CHNH<sub>2</sub>* → NH<sub>2</sub>* + CH* on the Al/Cu-terminated η2-CuAl(001) surface, indexed with b < c < a / rev-vdW-DF2 / C–N distance in the transition state, breaking bond: 2.47 Å / rigid-slab imaginary frequency at the first-order saddle point, given as a positive number: 269 1/cm / transition-state net Bader charge of the adsorbate: -1.89 e / E<sub>ZPE</sub>(TS) − E<sub>ZPE</sub>(IS): -0.15 eV